First-principles data

Task: estimate the ωB97M-V//ωB97X-D3(BJ) result for the gas-phase dissociative electron attachment e⁻ + YPhCl2 → YCl2 + Ph⁻ (remark: not checked against measurements).
Answer: thermochemical threshold E_th(0 K) 2.38 eV

Task: estimate the transition-state theory on PBEsol with r2SCAN+rVV10's prefactor result for an individual Mo adatom on Ru(0001) in the presence of 0.25 ML of coadsorbed I (remark: not checked against measurements; the added element's arrangement is assumed).
Answer: hopping rate per path in the easiest direction at 25 °C 2200 s⁻¹, hopping rate per path in the easiest direction at 100 °C 160000 s⁻¹, hopping rate per path in the easiest direction at 250 °C 2e+07 s⁻¹ and hopping rate per path in the easiest direction at 400 °C 2.9e+08 s⁻¹

Q: What does r2SCAN-D4//ωB97X-D3(BJ) give for the protolytic cleavage of a ligand from Rh(CH₂CHCH₂)(CO)₂ by CH₃C(O)OH yielding Rh(CH₃C(O)O)(CO)₂ and CH₃CHCH₂ in the gas phase (remark: the same calculation in ωB97M-V missed its lab check on transition metals' reaction enthalpies)?
A: The enthalpy change of the reaction at 298 K is -15.1 kJ/mol.

Task: estimate the PBEsol ΔSCF on r2SCAN+rVV10 geometries result for a surface N atom (bonded to 5 Ti, and to Zr of the adsorbate; 0.1 Å above the adsorbate-free surface's top heavy atom) beside the adsorbed product of the step ZrCp(NMe2)3 → Zr(C5H5)(NMe2)2* + NMe2* on clean TiN(100) slab (coverage 0.86 per nm²) (remark: its lab check passed, but had no case like this; the program warned about the relaxation's electronic state; the product may have lower forms).
Answer: E_B(N 1s) (E_F = 0, calibrated to one experimental line) 397.71 eV and N 1s binding energy shift relative to the substrate peak 0.27 eV

Q: What does HSE06-D3(BJ)//r2SCAN+rVV10 give for the reaction O-H* + HfCp(NMe2)3 → O-Hf(C5H5)(NMe2)2* + HNMe2 (first ligand exchange) on a-InGaZnO₄ at a surface coverage of 6.9 OH/nm² (1.16 nm² cell) (remark: one patch of a glass that a learned potential made)?
A: The E_LUMO − E_vac of the slab after reaction, with any gaseous byproduct removed is -3.36 eV.

Q: What does RPBE at r2SCAN's lattice give for a nitrogen–silicon defect pair (N_O–Si_Al) in theta-Al₂O₃ (C2/m) (charge 0, at a 4-fold site of O, Cs symmetry, local vibrational mode: the only one, shared by the defect's N and Si) (remark: its lab check passed, but had no case like this)?
A: The harmonic wavenumber ν̃ is 1024 cm-1.

Task: estimate the r2SCAN ΔSCF on r2SCAN+rVV10 geometries result for a Cl atom (bonded to Ti; accepting an H bond from O; one of 2 alike) of intact adsorbed TiCl4 on hydroxyl-covered anatase TiO₂(001) with a terminal OH density of 4.7 × 10¹⁴ cm⁻² (coverage 0.78 per nm²) (remark: its lab check passed, but had no case like this; the real surface's full reconstruction is left out; a bond of the surface opens).
Answer: Cl 2p3/2 binding energy (referenced to the vacuum level of the adsorbate-free surface, calibrated to one measured line) 204.28 eV

Task: estimate the transition-state theory on RPBE//r2SCAN+rVV10 result for the etch step (*CH2)Si(CH3)3 + HCl(g) → *CH3 + SiCl(CH3)3(g) (HCl breaking the last Si-C back bond) on low-cristobalite SiO₂(101) carrying 4.9 single silanol (≡Si–OH) sites per nm² (1.63 nm² cell) (remark: r2SCAN+rVV10 missed its lab check on barriers).
Answer: log₁₀ of the barrier-crossing rate (s⁻¹ per free site) from the gas phase at 25 °C and 1 Torr -18.8, log₁₀ of the barrier-crossing rate (s⁻¹ per free site) from the gas phase at 250 °C and 1 Torr -9.9 and log₁₀ of the barrier-crossing rate (s⁻¹ per free site) from the gas phase at 600 °C and 1 Torr -5.0